Within r2SCAN+rVV10, the reaction O-H* + Sn(tBu)(NMe2)3 → O-Sn(tBu)(NMe2)2* + HNMe2 (first ligand exchange) on hydroxylated rutile SnO2(110) with 4.7 on-top OH and 4.7 bridging OH per square nanometre (cell cross-section 1.29 nm² parallel to the surface) (remark: sensitive to the slab's thickness) is found to have a length of the newly formed Sn-O bond in the product of 2.05 angstrom.